Calculated properties

| Compound | Case | Theory | Remark | Thermochemical threshold energy at 0 K [eV] |
|---|---|---|---|---|
| electron-impact dissociative attachment of SbFBr gas forming SbBr and F⁻ | - | r2SCAN-D4//ωB97X-D3(BJ) | not checked against measurements | 1.06 |
| the gas-phase dissociative ionization e⁻ + SnCl2(NEtMe) → SnCl2 + NEtMe⁺ (rearranged) + 2 e⁻ | - | r2SCAN-D4//ωB97X-D3(BJ) | not checked against measurements | 6.45 |
| gas-phase ion-pair process e⁻ + Si(SH)$_{4}$ → Si(SH)$_{3}$⁺ + SH⁻ + e⁻ | - | B2GP-PLYP-D3(BJ)//ωB97X-D3(BJ) | not checked against measurements | 8.10 |
| gas-phase ion-pair formation e⁻ + tBu-dad → (CH3)3CNCHCHNC(CH2)(CH3)2⁺ (rearranged) + H⁻ + e⁻ | parent molecule: 1,4-di-tert-butyl-1,4-diazabutadiene | PBE0-D3(BJ)//ωB97X-D3(BJ) | not checked against measurements | 8.10 |
| gas-phase dissociative ionization e⁻ + GaMe(vinyl) → Ga(vinyl) + CH3⁺ + 2 e⁻ | - | PBE0-D3(BJ)//ωB97X-D3(BJ) | not checked against measurements | 11.42 |
| gas-phase dissociative ionization e⁻ + NEtMe2 → NEtMe⁺ (rearranged) + CH3 + 2 e⁻ | parent molecule: ethyldimethylamine | CCSD(T)//ωB97X-D3(BJ) | - | 8.48 |
| gas-phase dissociative ionization e⁻ + Sr(C5Me5) → Sr + C5Me5⁺ + 2 e⁻ | - | ωB97M-V//ωB97X-D3(BJ) | not checked against measurements | 9.29 |
| gas-phase dissociative ionization e⁻ + InMeF2 → InMeF + F⁺ + 2 e⁻ | - | PBE0-D3(BJ)//ωB97X-D3(BJ) | not checked against measurements | 22.04 |
| gas-phase dissociative ionization e⁻ + Al(OEt)3 → Al(OEt)2⁺ (rearranged) + OEt + 2 e⁻ | - | ωB97M-V//ωB97X-D3(BJ) | not checked against measurements; a structure keeps a stray imaginary mode | 11.44 |
| gas-phase dissociative electron attachment e⁻ + MoO2(Me-amd) → MoO2 + Me-amd⁻ | Me-amd: N,N'-dimethylacetamidinato | B2GP-PLYP-D3(BJ)//ωB97X-D3(BJ) | not checked against measurements | 3.52 |
| the gas-phase ion-pair formation e⁻ + TiCp → Ti⁺ + Cp⁻ + e⁻ | - | B2GP-PLYP-D3(BJ)//ωB97X-D3(BJ) | not checked against measurements; a ground state's spin is unsure | 8.48 |
| SnFBr$_{2}$⁻ + Br dissociation channel of electron attachment to an isolated SnFBr$_{3}$ molecule | - | B2GP-PLYP-D3(BJ)//ωB97X-D3(BJ) | not checked against measurements | -1.11 |
| gas-phase dissociative ionization e⁻ + c-C5HF7 → C5F7⁺ (SMILES FC1=[C]C(F)(F)C(F)(F)C1(F)F) (rearranged) + H + 2 e⁻ | parent molecule: 1,3,3,4,4,5,5-heptafluorocyclopentene | ωB97M-V//ωB97X-D3(BJ) | - | 13.01 |
| gas-phase dissociative ionization e⁻ + Co(EtCp)H → Co(EtCp) + H⁺ + 2 e⁻ | - | ωB97M-V//ωB97X-D3(BJ) | not checked against measurements | 16.47 |
| gas-phase dissociative electron attachment e⁻ + Zr(allyl)Cl3 → Zr(allyl)Cl2 + Cl⁻ | - | ωB97M-V//ωB97X-D3(BJ) | not checked against measurements | 0.84 |
| gas-phase ion-pair formation e⁻ + SiF3(OMe) → SiF3⁻ + OCH3⁺ (rearranged) + e⁻ | - | r2SCAN-D4//ωB97X-D3(BJ) | not checked against measurements | 10.33 |
| the gas-phase ion-pair formation e⁻ + AlMeI → AlI⁺ + CH3⁻ + e⁻ | - | CCSD(T)//ωB97X-D3(BJ) | not checked against measurements | 10.16 |
| gas-phase dissociative electron attachment e⁻ + In(C5Me5)Me → InMe⁻ + C5Me5 | - | B2GP-PLYP-D3(BJ)//ωB97X-D3(BJ) | not checked against measurements | 1.01 |
| gas-phase ion-pair formation e⁻ + SiPhF3 → SiF3⁻ + Ph⁺ + e⁻ | - | PBE0-D3(BJ)//ωB97X-D3(BJ) | not checked against measurements | 10.49 |
| gas-phase dissociative ionization e⁻ + InH(OiPr) → In(OiPr)⁺ + H + 2 e⁻ | - | ωB97M-V//ωB97X-D3(BJ) | not checked against measurements | 9.09 |
| gas-phase dissociative ionization e⁻ + AlMe(SH) → AlMe + SH⁺ + 2 e⁻ | - | PBE0-D3(BJ)//ωB97X-D3(BJ) | not checked against measurements | 13.06 |
| gas-phase dissociative electron attachment e⁻ + Hdmamp → (CH3)2NCHC(CH3)2OH + H⁻ | parent molecule: 1-dimethylamino-2-methyl-2-propanol | r2SCAN-D4//ωB97X-D3(BJ) | not checked against measurements | 3.00 |
| gas-phase dissociative electron attachment e⁻ + GeMeBr2 → GeBr2⁻ + CH3 | - | B2GP-PLYP-D3(BJ)//ωB97X-D3(BJ) | not checked against measurements | -0.31 |
| the gas-phase dissociative ionization e⁻ + ZnHMe → ZnMe⁺ + H + 2 e⁻ | - | B2GP-PLYP-D3(BJ)//ωB97X-D3(BJ) | not checked against measurements | 10.51 |
| the gas-phase ion-pair formation e⁻ + Ru(allyl)(CO)3 → Ru(allyl)(CO)2⁻ + CO⁺ + e⁻ | - | B2GP-PLYP-D3(BJ)//ωB97X-D3(BJ) | not checked against measurements | 13.14 |
| gas-phase dissociative electron attachment e⁻ + TaMeCl → TaMe⁻ + Cl | - | B2GP-PLYP-D3(BJ)//ωB97X-D3(BJ) | not checked against measurements; a ground state's spin is unsure | 4.35 |
| gas-phase dissociative attachment (e + Sn(GeH$_{3}$)Cl$_{3}$ → GeH$_{3}$⁻ + SnCl$_{3}$) | - | B2GP-PLYP-D3(BJ)//ωB97X-D3(BJ) | not checked against measurements | 1.21 |
| the gas-phase dissociative ionization e⁻ + TaCl3(OMe) → TaCl3 + OCH3⁺ (rearranged) + 2 e⁻ | - | B2GP-PLYP-D3(BJ)//ωB97X-D3(BJ) | not checked against measurements; a ground state's spin is unsure | 11.80 |
| gas-phase dissociative electron attachment e⁻ + Ir(Me-amd)(CO) → Ir(CO)⁻ + Me-amd | Me-amd: N,N'-dimethylacetamidinato | PBE0-D3(BJ)//ωB97X-D3(BJ) | not checked against measurements | 2.32 |
| CH$_{2}$Cl⁻ + Br dissociation channel of electron attachment to an isolated CH$_{2}$ClBr molecule | - | ωB97M-V//ωB97X-D3(BJ) | not checked against measurements | 1.99 |
| gas-phase dissociative ionization e⁻ + Se(SiMe3)F → Se(SiMe3) + F⁺ + 2 e⁻ | - | CCSD(T)//ωB97X-D3(BJ) | not checked against measurements | 20.65 |
| gas-phase dissociative electron attachment e⁻ + SiMe2(CF3) → SiMe2⁻ + CF3 | - | PBE0-D3(BJ)//ωB97X-D3(BJ) | not checked against measurements | 2.19 |